Task: estimate the HISS result for an O vacancy with added N near the interface of amorphous SiO2 on amorphous InGaZnO4 (0.7 Å into the amorphous InGaZnO4 from interface 2) (remark: one site in one model; a lower structure may be missing; not checked against measurements).
Answer: reaction energy for defect passivation using N$_{2}$ molecules as source or sink of atoms, Fermi level at the middle of the amorphous InGaZnO$_{4}$ band gap (exothermic negative) 2.85 eV and defect passivation energy using NH$_{3}$ precursor, 3/2 H$_{2}$ released, mid-gap Fermi level of amorphous InGaZnO$_{4}$ (negative = energy released) 4.08 eV